Simulation summary

Calculations on Ce2MnN3 (Immm) with r2SCAN yield a minimum Mn–N interatomic distance of 1.89 Å and a minimum Ce–N interatomic distance of 2.37 Å.